Compound, System, Theory, Remark, "log₁₀[r(1 Torr, 25 °C)/s⁻¹] for reaction from the gas phase (r per free site)", "log₁₀[r(1 Torr, 250 °C)/s⁻¹] for reaction from the gas phase (r per free site)", "log₁₀[r(1 Torr, 600 °C)/s⁻¹] for reaction from the gas phase (r per free site)", "log10 k (k in s⁻¹, reaction from the adsorbed state, 25 °C)", "log10 k (k in s⁻¹, reaction from the adsorbed state, 250 °C)", "log10 k (k in s⁻¹, reaction from the adsorbed state, 600 °C)"
α-cristobalite SiO2(101) with 4.9 Si-H per nm², "etch step (*O)3SiH + HF(g) → (*O)2SiHF + *OH (HF breaking the Si-O back bond), 1.63 nm² cell", transition-state theory on r²SCAN+rVV10, this method missed its lab check on barriers, -11.0, -5.2, -2.0, -6.7, 1.2, 5.4